Calculated properties

Within PBEsol, Sn-site Al (Al(Sn)) (next to 4 Sn) in ordered Sn0.3Si0.7 (space group I-4m2) (6.67% Al doping) is found to have a density of states within about 0.4 eV of the Fermi energy of 0.172 states/eV per atom.
Within LDA, B2 MgSc (space group Pm-3m) is found to have a density of states at the Fermi level of 1.333 states/eV per atom and a Fermi velocity averaged over the Fermi surface of 3.052 10⁵ m/s.